When Pd7Zn (space group Fm-3m, No. 225) (on the lattice of Au7Zn) is calculated with DFT (r2SCAN), the ρ(300 K) is 25.5 μΩ cm.
When Ti3TaIr2 (space group Cmmm, No. 65) is calculated with DFT (PBEsol), the ρ(300 K) is 19.4 μΩ cm.
We ran DFT (PBEsol) on PtPdGeSi (space group Pmn21) (on the lattice of PtNiGeSi) and found that its ρ(300 K) is 14.4 μΩ cm.
We ran DFT (PBEsol) on MgMoPt6 (space group P4/mmm, No. 123) and found that its ρ(300 K) is 26.4 μΩ cm.
We ran DFT (r2SCAN) on TaRu2Co (space group P4/mmm, No. 123) and found that its ρ(300 K) is 13.6 μΩ cm.
We ran DFT (r2SCAN) on ZrTaNb4N6 (space group P-6m2, No. 187) and found that its ρ(300 K) is 32.3 μΩ cm.
We ran DFT (PBEsol) on Ti3B4 (space group Immm, No. 71) and found that its ρ(300 K) is 12.6 μΩ cm.
When CaPd2PGe (space group I4mm, No. 107) is calculated with DFT (r2SCAN), the ρ(300 K) is 29.0 μΩ cm.
We ran DFT (PBEsol) on ScAgNiSn (space group F-43m, No. 216) and found that its ρ(300 K) is 39.0 μΩ cm.
When La3AlO (space group Pm-3m, No. 221) (on the lattice of La3SnO) is calculated with DFT (PBEsol), the ρ(300 K) is 20.3 μΩ cm.
When SrTi2N3 (space group Immm, No. 71) is calculated with DFT (PBEsol), the ρ(300 K) is 38.0 μΩ cm.
When Sc4MgAg (space group P4/mmm) is calculated with DFT (r2SCAN) (remark: doubtful), the ρ(300 K) is 108.2 μΩ cm.
We ran DFT (r2SCAN) on SrPd (space group Cmcm) (remark: doubtful) and found that its ρ(300 K) is 26.6 μΩ cm.
When Zr6Si2Al (space group P-62m, No. 189) is calculated with DFT (PBEsol), the ρ(300 K) is 107.2 μΩ cm.
We ran DFT (PBEsol) on Mo2IrNi (space group Pmmm, No. 47) and found that its ρ(300 K) is 16.4 μΩ cm.
When HfTiCN (space group P-6m2) is calculated with DFT (PBEsol), the ρ(300 K) is 31.6 μΩ cm.